First-principles data

Mg6PtGa2 in P31m, Sn substituting for Mg (13-fold site), 1 in 36 by hybrid DFT (HSE06) (remark: doubtful) → ΔE_sub 0.27 eV